Simulation summary

| crystal | symmetry | system | theory | volume [Å³/atom] |
|---|---|---|---|---|
| double perovskite La₂ZnIrO₆ | - | at a pressure of 7.5 GPa | MACE-MPA-0 (machine-learned potential) | 12.4 |
| La4GeTeSe2 | I4/mmm | - | SevenNet-0 (machine-learned potential) | 30.5 |
| SrTiH4 | R-3m | at 6 GPa | HSE06 | 9.8 |
| MgAuSn₂ | #63 | - | PBEsol | 22.9 |
| AgIn | #166 | - | PBEsol | 20.0 |
| ZnGa₂Po₄ | #40 | - | PBEsol | 32.4 |
| Sc2VAsO8 | Amm2 | +1.5% biaxial strain in the (001) plane | HSE06 | 13.2 |
| UFe2P2 | P4/nmm | - | MACE-MPA-0 (machine-learned potential) | 13.4 |